{"compound": "W0.641Hf0.359S2", "space_group": "R3m", "system": "random alloy", "method": "r²SCAN+rVV10", "remark": "The semilocal gap was 0.06 eV narrower at other k-points than at the end members' valleys, so the gap is too wide by about that", "average W–S nearest-neighbor distance [Å]": 2.42, "average Hf–S nearest-neighbor distance [Å]": 2.53}
{"compound": "Hf0.875Nb0.125O2", "space_group": "P21/c", "system": "random alloy", "method": "r2SCAN", "average Hf–O nearest-neighbor distance [Å]": 2.14, "average Nb–O nearest-neighbor distance [Å]": 2.13}